DFT results

Mn_{W} in AlMo2W (space group P42/mmc, No. 131) (1 in 8) was studied in r2SCAN meta-GGA (remark: doubtful: a missing or small moment may come from starting with too little spin, or none), where its substitution energy equals 0.7 eV.
Within DFT (PBEsol), Ga_{Pt} (site 2 of 2) in Ni5Pt3 (space group C2/m, No. 12) (1 in 9) is found to have a density of states within about 0.4 eV of the Fermi level of 1.419 states/eV per atom, a spin polarisation near the Fermi level of -49.04 %, a net spin moment of the cell of 10.97 μB and a largest spin moment on one atom of 0.725 μB.
Within r2SCAN meta-GGA, neutral Va_{Al} (site 5 of 5) in Al5CoTaTi3 (space group P4mm, No. 99) (40-atom cell, from the pure elements) is found to have a defect formation energy of 3.2 eV.
AuLi2Sn2(001) (space group I41/amd, No. 141) (4.9 Å film) was studied in DFT (PBEsol), where its surface energy equals 0.9 J/m2.
Cl6Cu2Mo (space group R3, No. 146) was studied in MS0, where its calculated band gap equals 0.0 eV.
hexagonal B2Mg(10-11) (6.3 Å film) was studied in HSE06 hybrid DFT (remark: doubtful: it includes the strain energy of another functional's geometry), where its surface energy equals 2.1 J/m2.
Ir_{As} in As2BaNi2O8 (space group R-3, No. 148) (1 in 8) was studied in HSE06 hybrid DFT, where its calculated widest gap near the Fermi level equals 2.498 eV, its calculated gap between filled and empty levels equals 2.498 eV, its net spin moment of the cell equals 16 μB and its largest spin moment on one atom equals 1.756 μB.
Within rVV10, Se_{S} (site 1 of 4) in S4VW (space group P-3m1, No. 164) (1 in 24) is found to have a density of states within about 0.4 eV of the Fermi level of 0.242 states/eV per atom, a spin polarisation near the Fermi level of -33.63 %, a net spin moment of the cell of 5.186 μB and a largest spin moment on one atom of 0.791 μB.
La3BiO3 (space group C2/m) was studied in TM (remark: doubtful: it includes the strain energy of another functional's geometry), where its energy of formation equals -2.9 eV/atom.
Within optB88-vdW, Cl_{S} in 2H-NbS2 (1 in 16) (remark: doubtful: it includes the strain energy of another functional's geometry) is found to have a substitution energy of -0.8 eV.
Cu2S2SeSn(110) (space group Cmc21, No. 36) (5.8 Å film) was studied in WC, where its ionization energy equals 5.1 eV.
BaBi2O6(10-11) (space group P-31m, No. 162) (7.4 Å film) was studied in HSE06 hybrid DFT, where its mean distance to the nearest neighbour equals 2.107 Å, its distance between the film's outermost nuclei equals 5.801 Å and its shortest distance between two atoms equals 1.954 Å.
Within AM05+U+SOC, V substituting for Ti in CaPd3Ti4O12 (space group Im-3) (1 in 8) is found to have a net spin moment of the cell of 1.003 μB, a largest spin moment on one atom of 1.029 μB and a largest orbital moment on one atom, in size of 0.757 μB.
wurtzite BN was studied in evGW0@r2SCAN, where its calculated widest gap near the Fermi level equals 6.767 eV and its calculated gap between filled and empty levels equals 6.767 eV. As measured, BN (hexagonal, P63/mmc) has a band gap of 5.96 eV (indirect).
The (11-20) surface of LaPtPdIn (space group R3m) (4.6 Å film) was studied in HSE06 hybrid DFT (remark: doubtful), where its density of states within about 0.2 eV of the Fermi level equals 0.337 states/eV per atom.
Within DFT (PBEsol), neutral As_{Bi} in AsBi2Ti6 (space group P31m, No. 157) (27-atom cell, from the pure elements) is found to have a defect formation energy of -1.6 eV.